{"formula": "[Si(C3H2O4)(OH)3]⁻ anion in water", "case": "trigonal bipyramidal, singlet, ligand bound by 2 carboxyl O; ligand, in any protonation state: malonate", "xc": "B3LYP-D4/C-PCM with no outer waters", "minimum Si–O_carboxyl bond distance [Å]": 1.731, "maximum Si–O(carboxyl) bond distance [Å]": 1.875, "shortest Si–OH bond length [Å]": 1.668, "d_max(Si–OH) [Å]": 1.714}